Calculations on YMn2Ga2C (space group P4/mmm) with r2SCAN yield a lowest ω_opt(Γ) (< 0 if imaginary) of 142.4 1/cm.
Calculations on Mo2CrMn3 (space group R-3m, #166) (biaxially strained by +0.5% in the (0001) plane) with HSE06 yield a lowest ω_opt(Γ) (< 0 if imaginary) of 140.3 1/cm.
Calculations on LaNi2Ag3 (space group P6/mmm, #191) with PBEsol yield a lowest ω_opt(Γ) (< 0 if imaginary) of 56.94 1/cm.
With HSE06, we obtain for CoPd2In2 (space group P3m1, #156) (remark: doubtful) a lowest ω_opt(Γ) (< 0 if imaginary) of 84.62 1/cm.
Calculations on Re4S4Te3Se (space group R3m) with r2SCAN yield a lowest ω_opt(Γ) (< 0 if imaginary) of 93.28 1/cm.
Calculations on ordered AlSI0.5Br0.5 (space group Cm, #8) (shear strain of +2.4% between the [010] and [100] directions) with r2SCAN+D3(BJ) yield a lowest ω_opt(Γ) (< 0 if imaginary) of 38.83 1/cm.
With HSE12s, we obtain for MoAl2 (space group Cmmm, #65) a lowest ω_opt(Γ) (< 0 if imaginary) of 151.6 1/cm.
With PBEsol, we obtain for CaZnAl6 (space group P4/mmm, #123) a lowest ω_opt(Γ) (< 0 if imaginary) of 49.22 1/cm, a phonon-limited in-plane resistivity ρab at 300 K of 24.97 μΩ-cm, a 300 K lattice-scattering resistivity along c of 37.34 μΩ-cm, a dimensionless electron–phonon coupling λel-ph of 0.509 and an electron mean free path λ (300 K) of 7.120 nm.
Calculations on CaMgBiCl (space group R-3m, #166) with vdW-DF3-opt1 yield a lowest ω_opt(Γ) (< 0 if imaginary) of 48.19 1/cm.
With MACE-MPA-0 (machine-learned potential), we obtain for RhNi2Zn3 (space group P4/mmm, #123) a lowest ω_opt(Γ) (< 0 if imaginary) of 106.4 1/cm.
Calculations on TaNbSiGe (space group Pmm2) with PBEsol yield a lowest ω_opt(Γ) (< 0 if imaginary) of 125.1 1/cm, a dimensionless electron–phonon coupling λel-ph of 0.433 and an electron mean free path λ (300 K) of 7.854 nm.
With PBEsol, we obtain for NaSbO2 (space group C2/c) a lowest ω_opt(Γ) (< 0 if imaginary) of 67.59 1/cm.
Calculations on PbBrI (space group R-3m, #166) (at p = 3 GPa) with SevenNet-0+D3(BJ) (machine-learned potential) yield a lowest ω_opt(Γ) (< 0 if imaginary) of 23.67 1/cm.
Calculations on CsRbLi4AsP (space group Pmm2) with PBEsol+D3(BJ) yield a lowest ω_opt(Γ) (< 0 if imaginary) of 44.54 1/cm.
Calculations on SnPb3O4 (space group I4mm, #107) with PBEsol (remark: doubtful: it relaxed to a cell whose proportions differ from the given one's by over 8%) yield a lowest ω_opt(Γ) (< 0 if imaginary) of 64.17 1/cm.
Calculations on AsF4 (space group P1, #1) (at p = 3 GPa) with HSE06+D3(BJ) yield a lowest ω_opt(Γ) (< 0 if imaginary) of 65.13 1/cm.
Calculations on Ba2Pd2SiGe5 (space group Amm2) (+3.6% shear strain between [010] and [100]) with r2SCAN yield a lowest ω_opt(Γ) (< 0 if imaginary) of 79.00 1/cm.
Calculations on Zr5Ir (space group Cmmm, #65) with HSE06 yield a lowest ω_opt(Γ) (< 0 if imaginary) of -101.3 1/cm.
Calculations on VWRhAg (space group Pmmm) with r2SCAN yield a lowest ω_opt(Γ) (< 0 if imaginary) of 87.03 1/cm.
With r2SCAN, we obtain for AlGaNP (space group P1, #1) a lowest ω_opt(Γ) (< 0 if imaginary) of 113.3 1/cm.
With HISS, we obtain for ScNb2Si (space group P4/mmm, #123) (keeping the ScNb2Al lattice) a lowest ω_opt(Γ) (< 0 if imaginary) of 154.6 1/cm.
Calculations on NbCo3Al2 (space group P4/mmm, #123) (at p = 5 GPa) with HSE06 yield a lowest ω_opt(Γ) (< 0 if imaginary) of 145.4 1/cm.
Calculations on ordered BeZn0.5Cd0.5Se2 (space group I-4, #82) with HISS yield a lowest ω_opt(Γ) (< 0 if imaginary) of 78.08 1/cm.
Calculations on ScRu2P2 (space group I4/mmm) with r2SCAN yield a lowest ω_opt(Γ) (< 0 if imaginary) of 102.2 1/cm.